[PBEsol] Al3Rh(111) surface (Pm-3m), 11.1 Å film: mean distance to the nearest neighbour = 2.625 Å, distance between the film's outermost nuclei = 9.120 Å, shortest distance between two atoms = 2.581 Å
[r²SCAN] lithium metaniobate (LiNbO3) (C2/c), (001)-oriented surface, 9.8 Å film: mean distance to the nearest neighbour = 1.857 Å, distance between the film's outermost nuclei = 11.14 Å, shortest distance between two atoms = 1.745 Å
[PBE] AlAgSSe(010) surface (Cc), 4.2 Å film: mean distance to the nearest neighbour = 2.342 Å, distance between the film's outermost nuclei = 3.452 Å, shortest distance between two atoms = 2.226 Å
[PBEsol] PtTiSi2(100) surface (Pmn21), 6.0 Å film: mean distance to the nearest neighbour = 2.487 Å, distance between the film's outermost nuclei = 4.281 Å, shortest distance between two atoms = 2.413 Å